Calculated properties

Crystal & Case & Theory & Remark & Result \\
\hline
gaseous Mo(NtBu)2Cl & name: bis(tert-butylimido)chloromolybdenum & G0W0@ωB97X-D3(BJ)//ωB97X-D3(BJ) & not checked against measurements & ionization energy of occupied level 7, counted from the highest, degenerate levels grouped 12.2 eV; ionization energy of occupied level 8, counted from the highest, degenerate levels grouped 12.5 eV; ionization energy of occupied level 9, counted from the highest, degenerate levels grouped 12.8 eV; ionization energy of occupied level 10, counted from the highest, degenerate levels grouped 13.0 eV; ionization energy of occupied level 11, counted from the highest, degenerate levels grouped 13.3 eV; ionization energy of occupied level 12, counted from the highest, degenerate levels grouped 14.1 eV \\
an extra S atom in amorphous Ti37Al27C36 & in one cell, at the most stable site, with nearby atoms Al 2.29, Ti 2.32, Ti 2.42, Ti 2.48, Ti 2.52, Ti 2.84 Å away, without zero-point energy & PBEsol on rescaled r2SCAN geometries & not checked against measurements; the glass itself settled at a site, which makes this unsure; a most stable site has a host atom moved to another place, and a lower one may have been missed; a learned potential made the glass & E$_{sol}$ (most stable site, per atom, vs. triplet S$_{2}$ gas) -2.14 eV \\
2 Mg atoms clustered on an α-cristobalite SiO$_{2}$(101) surface having 4.9 single surface hydroxyls (one OH per Si) per nm² & lowest flat-lying form & r2SCAN+rVV10 & - & shortest Mg-Mg bond length in the cluster 3.34 Å; shortest bond length to surface O 2.21 Å; cluster net charge from Bader analysis 0.31 e; Hirshfeld net spin population N↑ − N↓ of the cluster 0.0 Bohr magnetons; cluster–support adhesion energy, E$_{adh}$ (gas-phase cluster fixed in the adsorbed geometry as reference, positive for binding) 0.46 eV \\
second TS of F⁻-induced Sc–O bond scission in aqueous ScF$_{2}$(H$_{2}$O)-OSc(OH)$_{2}$(H$_{2}$O) (a molecular model of Sc$_{2}$O$_{3}$) & 3 further explicit waters, etchant at 1 mol/L, a path on which the metal first binds the new group; at this point: 2 H transfers & B3LYP-D4/C-PCM & - & scandium–oxygen separation along the bond to the leaving group 2.265 Å; abs(ν$_{imag}$) 1204 1/cm \\
bare Au(111) & ordered monolayer of the alcohol C8H18O (R-OH → RO* + ½ H2, R = octyl), 5.49 molecules per nm², 2 per cell & rev-vdW-DF2 & not checked against measurements; without the herringbone reconstruction & ΔE$_{rxn}$ per molecule (vs uncoated surface + gas, negative if favourable) 0.24 eV; energy change per unit area on reaction of the gas with the uncoated surface (negative if energy is released) 1.3 eV/nm²; work function of the unfunctionalized surface 5.48 eV \\
bare (111)-oriented platinum surface & Si atom (in SiH3; bonded to 3 H, and to Pt of the surface) of the adsorbed product of the step SiH4 → SiH3* + H*, coverage 0.94 per nm² & PBEsol ΔSCF on r2SCAN+rVV10 geometries & its lab check passed, but had no case like this; the program warned about the relaxation's electronic state; the product may have lower forms & Si 2p3/2 BE (vs. E$_{F}$, one-point calibration to experiment) 99.03 eV \\
CCF adsorbed on Ir(100) & - & RPBE//rev-vdW-DF2 & the same calculation in rev-vdW-DF2 missed its lab check & E$_{f}$ [CH$_{4}$(g)/HF(g)/H$_{2}$(g) reference] 3.41 eV \\
interfacial Si vacancy (V_Si) at SiO$_{2}$/Si(001), model 3 & 3.4 Å into the Si from interface 1, at a site bonded to 4 Si & DFT-r2SCAN & one site in one model; a nearby site is lower; a lower state of another sort isn't counted; includes a wider rearrangement of the stack; the same calculation in HSE06 missed its lab check & Fermi energy relative to the Si VBM at which charge states 0 and -1 are equally stable 0.60 eV \\
zincblende ZnS & scandium atom occupying a zinc lattice site, net spin 0 μB at charge +1 and 1 μB at charge 0 & DFT-HSE06 & - & mass-weighted lattice relaxation ΔQ between the +1 and 0 charge states 1.61 amu^½ Å; largest atomic displacement between the +1 and 0 charge states 0.08 Å \\
CH$_{3}$C(CH$_{3}$)C(CH$_{3}$)CH$_{3}$ on the Al/Ru-terminated (110) surface of RuAl & - & optB88-vdW//rev-vdW-DF2 & the same calculation in rev-vdW-DF2 missed its lab check on binding energies & Gibbs free energy change on adsorption (harmonic) at 200 °C and 10 Pa 0.27 eV; Gibbs free energy change on adsorption (harmonic) at 300 °C and 10 Pa 0.57 eV; Gibbs free energy change on adsorption (harmonic) at 400 °C and 10 Pa 0.87 eV \\
4H-SiC(0001) with each outermost Si capped by one OH & C atom (in CHF2; bonded to H and 2 F, and to O of the surface) of reacted CF2 (turned into CHF2 (with H from the slab, on O)), coverage 1.02 per nm² & r2SCAN on r2SCAN+rVV10 geometries & an idealized termination; other products may be lower & ground-state Bader charge of C 1.75 e; Bader charge on C in the core-hole state, including the charge of the hole 0.74 e; adsorbate's uptake of Bader electrons in response to core ionisation (overstates the charge transfer) 0.73 \\
aqueous-phase hydrolysis of the In-As linkage by water in the In(OH)$_{2}$(H$_{2}$O)-AsH$_{2}$ cluster representing InAs & 1 further explicit water, in pure water, hydrolysis & DLPNO-CCSD(T)/CBS//B3LYP-D4 plus ωB97M-V/SMD solvation & this method missed its lab check; the metal has fewer neighbors than in many solids, so may react far more easily than its film; the metal may hold too few waters; ωB97M-V's barriers on metals are below measured ones & largest free energy barrier at 25 °C measured from the reactants or any preceding minimum 113.8 kJ/mol; log10 of the per-bond transition state theory rate in s⁻¹ at 25 °C in pure H2O -7.2 \\